compound  space group  case  theory  remark  result
InGaZnO4 (amorphous, quench rate = 3 K/ps)  -  In atom (bonded to 4 O; to 5 O without the defect; 3.79 Å from the defect) at an O vacancy (charge 0; the missing O was bonded to 1 In, 1 Ga and 2 Zn; nearest metals Ga at 1.6 Å, Zn at 1.9 Å, Zn at 2.5 Å, In at 2.5 Å and Ga at 3.5 Å)  r²SCAN  such values missed their lab check, which had only other elements; a learned potential made the glass  ¹¹⁵In C_Q 183 MHz; η_Q 0.19
gas-phase dissociation Zr(MeCp)Me(OMe)⁺ → ZrMe(OMe) + MeCp⁺  -  -  ωB97M-V//ωB97X-D3(BJ)  not checked against measurements; a ground state's spin is unsure  0 K dissociation energy 6.93 eV
hexagonal La2O3  P-3m1  Mn atom occupying a La lattice site, net spin moment: 2 μB for charge +4, 1 μB for charge +3  r²SCAN  the spin is unsure; may be a broken-symmetry spin state; one charge would lose its carrier to a band; the host also self-traps holes; such energies were too low in their lab check  Franck-Condon photoionization energy for hole release from charge +4 0.39 eV
tetragonal P42/nmc ZrO2 with Ta substituting 6.25% of the cation sites and N substituting 3.12% of the anion sites  -  zero pressure, one Zr30Ta2O62N2 SQS  r2SCAN+rVV10  -  theoretical density 6.353 g/cc; effective polar phonon frequency ω_eff 208 cm⁻¹
TiCl4 adsorbed on the fluorinated m-ZrO2(-111) surface with a surface F density of 18.0 nm⁻²  -  molecular adsorption, coverage 0.75 nm⁻²  ωB97M-V//r2SCAN+rVV10  not checked against measurements; partly dissociated, with a bond stretched by over 18%; the surface is metastable, as it has a lower form; a bond of the surface opens  adsorption energy, negative when adsorption is favourable -1.04 eV
NiSi2  -  (113)-oriented surface, fluorite-type, no reconstruction, stepped surface with (111) terraces ending in a full Si-Ni-Si layer, edge termination ranked second in stability by PBEsol at the midpoint of the chemical potential range, minimum coordination number 5 (on Si), 1 extra Si atom per period with respect to the crystal and its terraces  LDA on rescaled PBEsol geometries  not checked against measurements  WF 4.88 eV
a 3-atom In cluster on W(110)  -  lowest form found, unreacted with the surface  r2SCAN+rVV10  this method missed its lab check  binding energy per atom relative to isolated adatoms (positive = bound) 0.16 eV; ΔE for detaching one adatom to infinite separation on the surface 0.28 eV; E_b/n relative to isolated gas-phase atoms (positive = bound) 3.51 eV
an isolated pair of neutral Ca and Cu atoms  -  lowest electronic state found, relative to the separate atoms  scalar-relativistic MP2  not checked against measurements  two-body interaction energy at 0.25 Å separation 6610.8 eV; two-body interaction energy at 0.3 Å separation 4244.2 eV; two-body interaction energy at 0.35 Å separation 2866.1 eV; two-body interaction energy at 0.4 Å separation 2029.8 eV; two-body interaction energy at 0.45 Å separation 1486.4 eV; two-body interaction energy at 0.5 Å separation 1084.7 eV
bare Ru(0001)  -  reaction Ru(chd)(CO)3 → C9H7O3Ru* + H* (by C-H scission; Ru(chd)(CO)3 = tricarbonyl(1,3-cyclohexadiene)ruthenium) at a full inhibitor layer of trimethoxy(propyl)silane (bound by Si(nPr)(OMe)3 → SiC6H15O3* + ½ H2; 1.9 per nm²), 1.57 nm² cell, gas at 10 Pa  transition-state theory on r2SCAN+rVV10  not checked against measurements; an unconfirmed saddle; the inhibitors move aside, over an unknown barrier; with estimated vibrations  log10 of the frequency factor for reaction of the adsorbed molecule in s⁻¹ at 250 °C 10.2; decadic logarithm of the rate coefficient in s⁻¹ for reaction out of the adsorbed state at 250 °C -2.9
H-covered Si(001)-2×1  -  reaction AsH3(g) + H* → AsH2* + H2(g) (exchange with a surface group; the two bonds swap partners) at a surface Si atom, 2.36 nm² cell  RPBE//r2SCAN+rVV10  not checked against measurements  activation energy with respect to the adsorbed reactant 1.97 eV; energy of the transition state above the separated reactants 2.18 eV; E_a,rev (from adsorbed products) 2.31 eV; overall kinetic barrier for reaction and desorption (largest cumulative climb between any state and a later one) 2.18 eV
wurtzite GaN  P63mc  Ar migration by the interstitial mechanism, path: the lowest for long-range travel within one plane, charge 0  HSE06  not checked against measurements  ΔP_min, lowest principal value of the transition-state elastic dipole tensor less the orientational average of the ground-state one (P > 0 for expansion) -12.9 eV; intermediate principal value of the saddle-point elastic dipole tensor relative to the orientation-averaged ground state (positive = expansive) 7.9 eV; largest eigenvalue of ΔP_ij = P_ij(saddle) − ⟨P_ij(ground state)⟩ averaged over orientations (positive for lattice expansion) 9.5 eV
the gas-phase dissociative electron attachment e⁻ + Zr(iPr)Cl3 → ZrCl3 + iPr⁻  -  -  PBE0-D3(BJ)//ωB97X-D3(BJ)  not checked against measurements  reaction threshold energy from thermochemistry at 0 K 3.00 eV
methylated a-SiO2 representing SiOCH, with surface densities of 2.8 nm⁻² for Si-CH3 and 1.4 nm⁻² for OH  -  reaction OH* + aniline → NHPh* + H2O, 1.45 nm² surface unit cell  optB88-vdW//r2SCAN+rVV10  not checked against measurements; one patch of a glass that a learned potential made; the slab may have a lower form  ΔE, separated reactants → adsorbed products -0.39 eV; ΔE_rxn (separated reactants → separated products) 0.06 eV; desorption energy of the gaseous by-product 0.45 eV
Zr5Pb3Te  P6_3/mcm  r2SCAN lattice parameters and atomic positions  r2SCAN + Boltzmann transport with a constant relaxation time  this method missed its lab check on Hall coefficients for a constant mean free path  normal Hall coefficient at 295 K (low field along a, negative for n-type conduction) 28.9 ×10⁻¹⁰ m³/C; ordinary weak-field Hall coefficient at 295 K with the field along the c axis (negative for electron-like carriers) -20.2 ×10⁻¹⁰ m³/C; 295 K ordinary Hall coeff. (low field, avg. over directions, − for electrons, + for holes) 12.6 ×10⁻¹⁰ m³/C
ordered Sc0.125Al0.875N  Cm  Ta atom occupying an Al lattice site, atomically ordered alloy, substitution at the 2a Wyckoff site, 4 neighbouring N atoms, average site–N distance 1.91 Å  G0W0 from r2SCAN + r2SCAN relaxation energies  spin-orbit coupling matters here, and is left out; less sure for a partly filled d or f shell; the host's gap may be too narrow; not converged with the cell's size; not checked against measurements  (+2/+1) defect level above the top of the valence band 3.53 eV
loss of one I atom from adsorbed SiHI to the Cu(111) surface, leaving SiH* and I*  -  -  RPBE//rev-vdW-DF2  -  activation energy from the adsorbed reactant 0.23 eV
aqueous [Sn(C2H4NO2)(OH)3(H2O)]  -  distorted octahedral, singlet, ligand bound by 1 amine N and 1 carboxyl O; ligand, in any protonation state: glycinate  ωB97M-V/SMD//B3LYP-D4 with no outer waters  -  Sn charge in Knizia's intrinsic atomic orbital scheme 1.94 e; intrinsic atomic orbital charge on the glycinate ligand -0.41 e; average OH ligand charge (IAO) -0.57 e; total IAO partial charge of the H₂O ligand 0.17 e; q_IAO(most positive H) 0.441 e
a-HfO2 (6.7 OH/nm²)  -  O atom (bonded to C, and to 2 Hf of the surface) of intact adsorbed butanal, at a coverage of 0.84/nm²  PBEsol ΔSCF on r2SCAN+rVV10 geometries  its lab check passed, but had no case like this; one small patch, and a learned potential made the glass; a bond of the surface opens  E_B(O 1s) (adsorbate-free surface E_vac = 0, calibrated to one experimental line) 535.98 eV; O 1s binding energy shift relative to the substrate peak 1.47 eV
CH3NCH2 adsorbed on Al-terminated θ-CuAl2(001)  -  -  rev-vdW-DF2  -  adsorption zero-point energy difference, adsorbed minus free state 0.05 eV; total net Bader charge summed over the adsorbate atoms -1.62 e; work function change upon adsorption at one adsorbate per 1.46 nm² -0.25 eV; highest adsorbate normal-mode frequency (harmonic approximation) 2976 cm⁻¹
loss of O⁻ from IrOBr3 on gas-phase electron attachment to leave neutral IrBr3  -  -  r2SCAN-D4//ωB97X-D3(BJ)  not checked against measurements  reaction threshold energy from thermochemistry at 0 K 2.83 eV
Mo(N(CH3)2)4 adsorbed on Mo(110) precovered with 4.6 O per nm²  -  1.75 nm² surface supercell  optB88-vdW//rev-vdW-DF2  the same calculation in rev-vdW-DF2 missed its lab check on clean surfaces  surface binding energy of the adsorbate, E_b (negative if bound) -3.59 eV
gas-phase reaction CHCCHCCCHCHO → CHCCHCCCH + HCO  -  -  optB88-vdW//PBE0-D3(BJ)  not checked against measurements  reaction enthalpy at 298 K 331.3 kJ/mol
interstitial O in amorphous In-Ga-Zn oxide (In:Ga:Zn = 1:2:1)  -  at a site where it rests at charge 0 as a peroxide ion, with O bonded to Ga at 1.87 Å, Zn at 2.22 Å, and O bonded to Zn at 1.96 Å, In at 2.15 Å  DD-PBE0  a learned potential made the glass; not checked against measurements, and a related check on crystals missed; one site in one model  (0/-2) defect level below the bottom of the conduction band 1.47 eV; (0/-2) defect level above the top of the valence band 2.41 eV
amorphous phase of In-Ga-Zn-O with 1:1:2 cation stoichiometry  -  O atom (bonded to 2 Ga and 1 Zn; 3.23 Å from the defect) at interstitial H (charge +1; as a hydroxyl; nearest metals Ga at 2.5 Å, Zn at 2.6 Å, Zn at 2.6 Å, Ga at 2.7 Å and In at 2.7 Å)  HSE06 on r2SCAN geometries  such values missed their lab check; a learned potential made the glass  electric quadrupole coupling constant C_Q of the O-17 nucleus 4.97 MHz
Ga_Al defect near the interface between amorphous Al2O3 and the amorphous InGaZnO4 beneath it  -  0.5 Å deep in the a-Al2O3 layer measured from interface 1, bonded to 4 O  TASK  one site in one model; shallow levels aren't counted  equilibrium charge state over the entire bandgap of amorphous InGaZnO4 0.00 e
gas-phase ion-pair formation e⁻ + AlCl(OMe) → Al(OMe)⁺ + Cl⁻ + e⁻  -  -  B2GP-PLYP-D3(BJ)//ωB97X-D3(BJ)  not checked against measurements  reaction threshold energy from thermochemistry at 0 K 8.08 eV
fluorinated β-Ga2O3(010), with 11.6 F per nm²  -  ligand transfer F* + SiHCl(CH3)2 → Cl* + SiHF(CH3)2, which hands Cl to a top Ga atom (originally bonded to 3 F and 2 O), 1.37 nm² cell  r2SCAN+rVV10  not checked against measurements; the surface is metastable, as it has a lower form  pre-reaction adsorption energy, negative for a bound state -1.08 eV; ΔE from separated reactants to adsorbed products, prior to desorption -0.63 eV
α-Al2O3  -  N–Si complex (N_O–Si_Al), defect charge of 0  r²SCAN  -  Q_O (Bader, single atom at r = 2.1 Å from the defect centre) -1.67 e; mean Bader charge on 3 O atoms at 2.2 Å from the defect centre -1.67 e; Q_Al (Bader, single atom at r = 2.2 Å from the defect centre) 2.50 e; Q_Al (Bader, single atom at r = 2.4 Å from the defect centre) 2.49 e; Q_Al (Bader, single atom at r = 2.6 Å from the defect centre) 2.50 e; mean Bader charge on 2 O atoms at 2.8 Å from the defect centre -1.67 e
Ti(CH3)Cp adsorbed on Al-terminated Al3Ti(110)  -  -  rev-vdW-DF2  this method missed its lab check  formation energy, ΔE_form, using solid Ti, CH4 gas and H2 gas as references 4.61 eV
Si(001)–SiO2 interface  -  Si dangling bond (backed by three O) with P in place of the Si (charge 0; 3.1 Å into the amorphous SiO2 from the interface; nearest its centre are P at 0.0 Å, O at 1.6 Å and O at 1.6 Å) in a stack  PBEsol on HSE06 geometries  atoms' shifts narrowly missed their lab check; one small model of the interface  defect-induced O 1s BE shift without final-state effects (mean of 2 atoms 1.6 Å from the defect center) 0.32 eV; change in initial-state O 1s binding energy caused by the defect at one atom 1.7 Å from its centre 0.22 eV; change in initial-state Si 2p binding energy caused by the defect at one atom 3.0 Å from its centre 0.07 eV; change in initial-state Si 2p binding energy caused by the defect at one atom 3.1 Å from its centre 0.15 eV; change in initial-state Si 2p binding energy caused by the defect at one atom 3.2 Å from its centre 0.14 eV; change in initial-state O 1s binding energy caused by the defect at one atom 3.4 Å from its centre 0.02 eV
amorphous phase of In-Ga-Zn-O with 10:1:1 cation stoichiometry  -  O atom (bonded to 4 In; 2.66 Å from the defect) (the lower in coupling of 2 such) at an O vacancy holding one H (charge -1; as H on metal; the missing O was bonded to 4 In; nearest metals In at 1.7 Å, In at 1.9 Å, In at 2.2 Å, In at 3.1 Å and In at 3.7 Å)  HSE06 on r2SCAN geometries  such values missed their lab check; a learned potential made the glass; it may ionize in a larger cell; metals trap two of the electrons, and in HSE06 such forms are almost never as stable as charge +1; the sign means little, as η is near 1  electric quadrupole coupling constant C_Q of the O-17 nucleus -1.94 MHz
am-In2O3  -  O atom (bonded to 3 In; 3.19 Å from the defect) at an O vacancy holding two H (charge 0; as two H on metals; the missing O was bonded to 4 In; nearest metals In at 2.1 Å, In at 2.4 Å, In at 2.7 Å, In at 2.8 Å and In at 3.5 Å)  LAK on r2SCAN geometries  such values missed their lab check; a learned potential made the glass; includes a lasting rearrangement of the glass  electric quadrupole coupling constant C_Q of the O-17 nucleus 4.39 MHz